First-principles data

Q: What does r²SCAN on HSE06 geometries give for the B_C–V_C center in cubic diamond (carbon) (charge 0, spin 1/2, about Cs symmetry, nucleus: C with 4 C at 1.53 to 1.55 Å, 2.43 Å from the atom with the most spin, mean of 2 alike) (remark: may be spin-contaminated; in a test radical the isotropic part was over 25% off the all-electron value)?
A: The isotropic ¹³C hyperfine coupling a is 28.9 MHz and the axial ¹³C hyperfine coupling b (A∥ = a + 2b) is 4.35 MHz.

Q: What does DFT (r2SCAN) give for N diffusing interstitially in zirconium (No. 194) (highest saddle point along the three-dimensional migration path, N with 4 Zr in its first coordination shell)?
A: The vibrational energy ħω of N in the fixed host (lower of two modes across the path) is 65 meV and the vibrational energy ħω of N in the fixed host (higher of two modes across the path) is 80 meV.

Q: What does HSE06 on r²SCAN geometries give for a Ga atom (bonded to 4 O; 2.90 Å from the defect) at an O vacancy (charge +2; the missing O was bonded to 2 In and 1 Zn; nearest metals In at 2.3 Å, In at 2.6 Å, Zn at 2.8 Å, Ga at 2.9 Å and Ga at 3.4 Å) in amorphous mixed oxide of indium, gallium and zinc in the atomic proportions 3:2:1 (remark: such values missed their lab check; a learned potential made the glass)?
A: The quadrupole coupling C_Q of ⁷¹Ga is -21.0 MHz.

Q: What does ωB97X-D3(BJ) give for the complex of TiHBr3 with AlH2Br formed when TiBr4 and AlH3 exchange ligands in the gas phase (total electron spin 0)?
A: The Br-Al Mayer bond order (additional bond between the two reactants) is 0.70 and the total Hirshfeld charge on the first reactant's atoms is -0.07 e.

Q: What does DFT (r2SCAN) give for the I_Ta defect in tantalum metal (No. 229)?
A: The relaxation volume (216-site supercell) is 4.2 Å³, the distance from the defect atom to the nearest Ta atom is 2.94 Å and the Bader charge of the I defect atom is -0.92 e.

Q: What does ωB97M-V//ωB97X-D3(BJ) give for the gas-phase dissociative electron attachment e⁻ + SiMe2(nBu) → SiMe2 + nBu⁻ (remark: not checked against measurements)?
A: The thermochemical threshold energy at 0 K is 2.45 eV.

Task: estimate the PBEsol on HSE06 geometries result for the P_N defect in wurtzite gallium(III) nitride (No. 186) (charge +1, spin 1/2, about C1 symmetry, nucleus: Ga with 3 N at 1.91 to 1.93 Å and 1 P at 2.25 Å, 2.25 Å from the atom with the most spin).
Answer: quadrupole coupling eQVzz/h of ⁶⁹Ga 15.9 MHz and net spin on the atom (in its Voronoi cell) 0.015 electrons

Task: estimate the r²SCAN+rVV10 result for MoF6 adsorbed on bare monoclinic HfO2(-111) (coverage 0.76 per nm², intact) (remark: at best metastable, as a reacted form is lower in r2SCAN+rVV10).
Answer: shortest bond from adsorbate F to surface Hf 2.11 Å, shortest bond from adsorbate Mo to surface O 1.84 Å and largest change in Mo-F bond length on adsorption 0.280 Å

Task: estimate the G0W0 from r²SCAN + r²SCAN relaxation energies result for the Ni_Si defect in zinc-blende Ge0.5Si0.5 (remark: less sure for a partly filled d or f shell; not converged with the cell's size; not checked against measurements).
Answer: transition level above valence band (0/-1) 0.66 eV

Q: What does r²SCAN ΔSCF on r²SCAN+rVV10 geometries give for an O atom (in C6H20HfN3O3Zr; bonded to H, Hf and Zr) of the adsorbed product of the step Hf-O-H* + Zr(NMe2)4 → Hf-O-Zr(NMe2)3* + HNMe2 (earlier: HfCl4 binds at O-H and loses Cl as HCl, then H2O replaces the grafted group's Cl with OH, releasing HCl (three times)) on OH-terminated α-cristobalite SiO2(101) bearing 4.9 single Si–OH groups per square nanometer (surface coverage 0.61 nm⁻²) (remark: not checked against measurements; the product may have lower forms)?
A: The core-level O 1s binding-energy shift (relative to O bonded to 2 H in gaseous H2O) is -2.18 eV, the initial-state part of the O 1s shift (relative to O bonded to 2 H in gaseous H2O) is 0.56 eV and the final-state (screening) part of the O 1s shift (relative to O bonded to 2 H in gaseous H2O) is -2.74 eV.

Task: estimate the PBEsol + Boltzmann transport with a constant mean free path result for the Ca-Pd-In compound CaPdIn (No. 62) (r²SCAN geometry, b < a < c setting) (remark: the same calculation in r2SCAN missed its lab check; so anisotropic that a polycrystal's value can lie far from the mean).
Answer: apparent carrier density from the size of the mean Hall coefficient at 295 K 3.33 ×10²² cm⁻³ and Hall mobility at 295 K per nm of mean free path 1.14 cm²/(V s)

Task: estimate the r²SCAN+rVV10 result for (0001) cleavage of molybdenum(IV) sulfide (No. 194) (2H phase, cleaved between atomic planes 3.10 Å apart, both surfaces S-terminated) (remark: on a k-mesh that may miss the band edges).
Answer: calculated band gap (at a rigid opening of 0.15 Å) 1.05 eV, calculated band gap (at a rigid opening of 0.3 Å) 1.07 eV, calculated band gap (at a rigid opening of 0.45 Å) 1.08 eV, calculated band gap (at a rigid opening of 0.6 Å) 1.09 eV, calculated band gap (at a rigid opening of 0.64 Å) 1.10 eV and calculated band gap (at a rigid opening of 0.8 Å) 1.10 eV

Q: What does DFT-LDA give for Pbca Hf0.5Zr0.5O2 doped with 3.12% Ca on the cation sublattice, with 1.56% charge-compensating plus 1.56% uncompensated vacancies on the O sublattice (fully relaxed, single Zr16Hf15CaO62 SQS) (remark: not checked against measurements)?
A: The energy relative to the polar Pca21 phase is -10.0 meV per formula unit.

Task: estimate the scalar-relativistic r²SCAN result for an isolated pair of neutral N and Se atoms (lowest electronic state found, positive if the Se end is positive).
Answer: dipole moment (0.9 Å apart) 0.52 D, dipole moment (1 Å apart) 1.06 D, dipole moment (1.1 Å apart) 1.49 D, dipole moment (1.2 Å apart) 1.82 D, dipole moment (1.3 Å apart) 2.03 D and dipole moment (1.4 Å apart) 2.14 D

Task: estimate the HSE06 on r²SCAN geometries result for an O atom (bonded to 3 In at 2.02 to 2.10 Å) in amorphous In-Ga-Zn oxide (In:Ga:Zn = 5:1:3) (defect-free, quenched sample 2) (remark: such values missed their lab check; a learned potential made the glass).
Answer: quadrupole coupling C_Q of ¹⁷O 5.40 MHz

Task: estimate the optB88-vdW//rev-vdW-DF2 result for the reaction MoOF3* → MoOF2* + F* on Mo(110) precovered with 10.7 O per nm² (1.12 nm² cell) (remark: the same calculation in rev-vdW-DF2 missed its lab check on clean surfaces' barriers; the layer rearranges into a higher form than its reference, and a lower one may exist; the layer has a lower arrangement that the search missed).
Answer: activation barrier from the adsorbed reactant 0.72 eV

Task: estimate the r²SCAN+rVV10 result for a free-standing (011) film of 4 cation layers cut from monoclinic (P21/c) ZrO2 (bare) (remark: not checked against measurements).
Answer: spacing between cation layers 1 and 2 (counted from the surface, mean of both faces) 1.219 Å and spacing between cation layers 2 and 3 (counted from the surface, mean of both faces) 2.407 Å

Task: estimate the ωB97M-V//ωB97X-D3(BJ) result for the gas-phase dissociation TaCl2(OEt)⁻ → TaCl(OEt)⁻ + Cl (remark: not checked against measurements; a ground state's spin is unsure).
Answer: dissociation energy at 0 K 4.61 eV

Q: What does one-shot HSE06 on r²SCAN+rVV10 orbitals and geometries give for a freestanding Al2O3 thin film with (-201) surfaces and 6 cation layers derived from the bulk θ structure (C2/m) (indices defined for lattice constants 11.8, 2.9, 5.6 Å, nothing adsorbed) (remark: not checked against measurements; the k-mesh can miss a band edge)?
A: The ionisation energy (mean of both faces) is 8.82 eV, the electron affinity (mean of both faces) is 2.68 eV and the calculated band gap (counting any surface states) is 6.14 eV.

Task: estimate the RPBE//rev-vdW-DF2 result for Ni(CH2CHCH)Cp adsorbed on Si-terminated NiSi2(111) (remark: the same calculation in rev-vdW-DF2 missed its lab check).
Answer: formation energy (against Ni(s), CH4(g) and H2(g)) 10.22 eV

Task: estimate the HSE06-D3(BJ)//r²SCAN+rVV10 result for the etch step (*Si)2(*SiH)Si(OH) + HF(g) → (*Si)2SiF(OH) + *SiH2 (HF breaking the Si-Si dimer bond) on OH/H-terminated Si(100)-(2×1), one OH and one H per dimer, with the OH groups all on one side of the row (cell area 1.18 nm²) (remark: not checked against measurements).
Answer: adsorption energy before reaction (negative if bound) -0.69 eV and reaction energy (from the separated reactants to the product) -1.31 eV

Task: estimate the ωB97X-D3(BJ) result for gaseous MoCl3(OtBu)⁺ (doublet, cation of: (tert-butoxo)trichloromolybdenum).
Answer: Hirshfeld charge on the Mo atom 0.82 e, least positive Hirshfeld charge on one Cl atom -0.03 e, most positive Hirshfeld charge on one Cl atom 0.00 e, Hirshfeld charge on the tert-butoxo ligand 0.24 e, Hirshfeld spin population on the Mo atom 0.74 and lowest Hirshfeld spin population on one Cl atom 0.03

Task: estimate the RPBE ΔSCF on r²SCAN+rVV10 geometries result for a C atom (bonded to H and 2 C, and to 2 Ru of the surface; one of 2 alike) of intact adsorbed (2,4-dimethylpentadienyl)(ethylcyclopentadienyl)ruthenium on bare Ru(0001) (coverage 0.99 per nm²) (remark: its lab check passed, but had no case like this; partly dissociated, with a bond stretched by over 18%).
Answer: core-level C 1s binding energy (from the Fermi level, calibrated to one measured line) 284.72 eV

Q: What does hybrid DFT (HSE06) give for B-substituted wurtzite Al0.67Sc0.33N (12.5% cation-site substitution) (fully relaxed, single Al26Sc16B6N48 SQS) (remark: the same calculation in r2SCAN+rVV10 missed its lab check)?
A: The optical permittivity perpendicular to c is 4.90 and the optical permittivity along c is 5.02.